{"formula": "Ta2Nb2CN3", "sg": "No. 139", "case": "ε_biax = +3% in the (001) plane", "xc": "r2SCAN", "DOS near E_F (about ±0.2 eV) [states/eV per atom]": 0.475, "strain energy [meV atom⁻¹]": 42.37, "⟨σ_∥⟩ (tension positive) [GPa]": 19.38}
{"formula": "Si3Ge2Sn", "sg": "No. 156", "case": "ε_biax = -0.5% in the (0001) plane", "xc": "PET-MAD-S 1.6 (machine-learned potential)", "lowest optical-branch frequency at the BZ center (negative for an imaginary mode) [cm^-1]": 57.08}